Simulation summary

According to a mean-field microkinetic model on r2SCAN+rVV10//rev-vdW-DF2 (worse than guessing on published processes), thermal atomic layer deposition of ruthenium on Ru(10-11) with Ru(C6H6)(CHD) as precursor and H2O as co-reactant (doses: 10 Pa for 2 s then 100 Pa for 10 s, with 5 s purges, chd: 1,3-cyclohexadiene) (remark: this model missed its lab check; the model has no sink for the precursor's carbon, so any that stays limits growth; no growth of Ru, with solid C favoured; that may be false, as this functional puts deposition too far uphill; a gap in growth may be false, as a full layer can jam in the model) has a net number of Ru atoms deposited per unit area per cycle at 200 °C of 0.00 atoms/nm² and a net number of Ru atoms deposited per unit area per cycle at 300 °C of 0.0054 atoms/nm².